Computed values

r²SCAN+rVV10 gives tetragonal Zr3Ge (100)/fcc Cu (100) a work of separation of 3.24 J/m², a minimum interfacial distance of 2.51 Å and a ΔΦ (Zr3Ge relative to Cu) of -1.12 eV.

r²SCAN+rVV10 predicts that cubic LiCl (100)/tetragonal MnF2 (100), fit 2 has a work of separation of 0.395 J/m², a minimum interfacial distance of 1.76 Å and an interfacial dipole shift of -0.642 eV.

r²SCAN+rVV10 predicts that CuPd(110) on LaScO3(100) (orthorhombic perovskite structure) (remark: this method failed a lab check: a work of adhesion's change between two substrates) has a work of separation of 1.38 J/m², a W_ad (capped at 2γ_metal) of 1.38 J/m² and a contact angle of 107 degrees.

r²SCAN+rVV10 predicts that monoclinic HfZrO4 (001) [ferroelectric hafnia (100)]/scheelite CaWO4 (001) has a work of separation of 2.27 J/m², a minimum interfacial distance of 2.21 Å and an interfacial dipole shift of 0.388 eV.